Within EAM (force field), tetragonal Ni₄PtCo₄(110) (I4/mmm) (slab thickness = 10.6 Å) is found to have a surface energy γ of 2.05 J m-2.
Within EAM (force field), rhombohedral Al₂CuNi(11-20) (R3m) (slab thickness = 5.5 Å) is found to have a surface energy γ of 1.36 J m-2.
rhombohedral InAg₃Au(11-20) (R3m) (slab thickness = 7.4 Å) was studied in HSE (remark: doubtful: it includes the strain energy of another functional's geometry), where its surface energy γ equals 0.63 J m-2.
orthorhombic AuCaSr₂(110) (Pnma) (slab thickness = 9.4 Å) was studied in N12-SX (remark: doubtful: it includes the strain energy of another functional's geometry), where its surface energy γ equals 0.56 J m-2.